First-principles data

At the GGA-PBEsol level, AgZn5 in Cmmm (-1.2% biaxial strain in the (001) plane) shows a volume of 14.2 Å³ per atom.
According to r²SCAN, orthorhombic RbMg3CdP3 in Pmm2, no. 25 (using the CsMg3CdP3 cell parameters) has a bulk modulus of 27 GPa.
At the r²SCAN level, tetragonal FePt3Ni12 in P4/mmm, no. 123 (P = 6 GPa) shows a net moment of 0.81 μB per atom.
According to GGA-PBEsol, FeRhPt in P4/nmm has a net moment of 0.97 μB per atom.